First-principles data

Q: What does G0W0 with spin-orbit coupling give for GaZr2(PO4)3 [R-3c]?
A: The computed electronic band gap is 7.26 eV.

Q: What does G0W0 with spin-orbit coupling give for alpha-BeI2 [Ibam]?
A: The computed electronic band gap is 5.71 eV.

Q: What does HSE06 give for NaAgSe [Cmcm]?
A: The computed electronic band gap is 2.22 eV.

Q: What does HSE06 give for KGa2AlF6 [Fm-3m]?
A: The computed electronic band gap is 5.43 eV.

Task: estimate the r2SCAN+rVV10 result for RbTaB6O12 [R-3].
Answer: computed electronic band gap 5.36 eV

Task: estimate the HSE06 result for CaSn2F6 [P-1].
Answer: computed electronic band gap 4.30 eV

Task: estimate the r2SCAN+rVV10 result for AuPbBi [I4mm].
Answer: computed electronic band gap 0.00 eV

Q: What does r2SCAN give for Sn2Te [P-3m1] (non-spin-polarized)?
A: The computed electronic band gap is 0.00 eV.

Q: What does PBEsol give for Li2CaSi [Fm-3m]?
A: The computed electronic band gap is 0.00 eV.

Task: estimate the G0W0 with spin-orbit coupling result for Ba2AsCl [P63/mmc].
Answer: computed electronic band gap 2.30 eV

Q: What does HSE06 give for Li2CuP [Cmcm]?
A: The computed electronic band gap is 0.48 eV.

Q: What does r2SCAN+rVV10 give for Cs2PoSe3 [Cm]?
A: The computed electronic band gap is 1.08 eV.

Q: What does r2SCAN+rVV10 give for NaLiS [P4/nmm]?
A: The computed electronic band gap is 3.90 eV.

Q: What does r2SCAN+rVV10 give for Na2CdCl4 [Pbam]?
A: The computed electronic band gap is 4.36 eV.

Task: estimate the HSE06 result for Zn(OH)F [R3m].
Answer: computed electronic band gap 5.17 eV
Measurements on Zn(OH)F (Pna21) find an optical gap of 3.25 eV (298 K, indirect transition assumed, UV-Vis Tauc plot).

Task: estimate the HSE06 result for CsNbMoO6 [P4_1].
Answer: computed electronic band gap 4.13 eV

Task: estimate the r2SCAN result for Tl2CuScCl6 [Fm-3m].
Answer: computed electronic band gap 1.95 eV

Q: What does HSE06 give for LaAgNb4O12 [P2]?
A: The computed electronic band gap is 3.22 eV.

Q: What does HSE06 give for Sr3CdTa2O9 [P-3m1]?
A: The computed electronic band gap is 5.05 eV.

Task: estimate the r2SCAN+rVV10 result for CaLa3ON3 [Pmm2].
Answer: computed electronic band gap 0.65 eV

Q: What does HSE06 give for Li2ZnO2 [P4_2/nmc]?
A: The computed electronic band gap is 4.33 eV.

Q: What does PBE give for CoNiCuAl3 [P2/m]?
A: The computed electronic band gap is 0.00 eV.

Q: What does r2SCAN+rVV10 give for Rb4PdS [I4_1/amd]?
A: The computed electronic band gap is 1.01 eV.

Q: What does r2SCAN give for NaAlSeS [C2/c]?
A: The computed electronic band gap is 3.33 eV.

Task: estimate the r2SCAN result for Cs4NaHf3H2F19 [P2_1/m].
Answer: computed electronic band gap 7.85 eV

Q: What does HSE06 give for Ge2Sb2Se5 [P-3m1]?
A: The computed electronic band gap is 0.35 eV.

Task: estimate the HSE06 result for SrSc2Se4 [P2/m].
Answer: computed electronic band gap 1.60 eV

Task: estimate the HSE06 result for KH4ClF4 [I-42m].
Answer: computed electronic band gap 7.52 eV

Task: estimate the HSE06 result for cadmium thiogallate (CdGa2S4).
Answer: computed electronic band gap 3.30 eV
When it is measured, the band gap is 3.44 eV (298 K, direct; nature of gap disputed, absorption).

Q: What does HSE06 give for K2Be3SiAs4 [C222]?
A: The computed electronic band gap is 1.52 eV.

Task: estimate the HSE06 result for ZnBe3Se4 [I-42m].
Answer: computed electronic band gap 3.54 eV

Task: estimate the HSE06 result for TiSi3Se4S4 [P-4].
Answer: computed electronic band gap 2.02 eV